DFT results

1. amorphous SiO2 with 4.1 OH per 100 Å² of surface, reaction O-[C4H12NSi]* + Ru(EtCp)2 → O-Ru(EtCp)* + [C4H12NSi]EtCp (Ru(EtCp)2 = bis(ethylcyclopentadienyl)ruthenium) at a full inhibitor layer of bis(dimethylamino)dimethylsilane (bound by SiMe2(NMe2)2 + H* → SiC4H12N* + C2H7N; 2.1 per nm²), supercell area of 1.45 nm²: rev-vdW-DF2//r2SCAN+rVV10 (remark: not checked against measurements; from a constrained structure, not a true saddle; one patch of a glass that a learned potential made; the slab has a lower form) transition-state energy (relative to the separated reactants) 3.41 eV, activation barrier (from the adsorbed state) 4.15 eV